1. orthorhombic PbZrO₃ (space group Pnma): r²SCAN calculated band gap 2.59 eV
2. trigonal Rb₃SbS₂F₄ (space group P3m1): HSE calculated band gap 2.76 eV
3. tetragonal V₃Ni₅Pt₄ (space group I4/mmm): r²SCAN calculated band gap 0.00 eV
4. monoclinic SiPN₃ (space group C2/m): DD-r2SCANH calculated band gap 3.78 eV
5. tetragonal TlAg₅Se₃ (space group P4/nbm): HSE calculated band gap 0.15 eV
6. SrLaFeO4 (space group I4mm): r2SCAN+U calculated band gap 2.62 eV
7. tetragonal In₂ZrF₆ (space group P4₂/m): GGA-PBE calculated band gap 3.04 eV
8. orthorhombic NaV₃O₆ (space group Cmcm): r2SCAN+U calculated band gap 0.39 eV
9. monoclinic MgBe₂BP₃O₁₂ (space group C2): HSE calculated band gap 7.91 eV
10. tetragonal Co₂Ni₅Si (space group I4/mmm): r²SCAN calculated band gap 0.00 eV
11. trigonal Na₂Al₂As₂O₇ (space group P3̄m1): HSE calculated band gap 5.49 eV
12. K3Cu8Se6 (space group C2/m): r²SCAN calculated band gap 0.00 eV
13. monoclinic Rb₂CoFeO₄ (space group Pc): r2SCAN+U calculated band gap 1.44 eV
14. ThSnTe (space group P4/nmm): r²SCAN calculated band gap 0.00 eV
15. orthorhombic CsTaS₃ (space group P2₁2₁2₁): r2SCAN+rVV10 calculated band gap 0.67 eV
16. Cr2TiO5 (space group C2/c): r2SCAN+U calculated band gap 2.00 eV
17. rhombohedral MgSiF₆ (space group R3̄): r²SCAN calculated band gap 8.96 eV
18. cubic Rb₂NaYBr₆ (space group Fm3̄m): HSE calculated band gap 5.39 eV
19. monoclinic AlSi₂P₅ (space group Cm): HSE calculated band gap 0.00 eV
20. tetragonal CaPdZnP₂ (space group I4̄m2): r²SCAN calculated band gap 0.00 eV
21. rhombohedral BaUIr₂ (space group R3̄m): HSE calculated band gap 0.00 eV
22. tetragonal BaSrIr₂Sn₂ (space group P4/nmm): r²SCAN calculated band gap 0.00 eV
23. tetragonal PrBi₂O₄Br (space group P4/mmm): HSE (remark: 4f levels left out) calculated band gap 2.02 eV
24. antifluorite Cu₂S: r²SCAN calculated band gap 0.00 eV [experiment: Cu2S (γ): band gap = 1.26 eV (80 K, indirect, converted from CdS, transmission and reflection)]